Simulation summary

HSE06 predicts that CaCuAsN (space group #129) has a formation energy of -0.48 eV per atom.

HSE06 gives Sc2RuCd2 (space group #139) a formation energy of -0.53 eV per atom.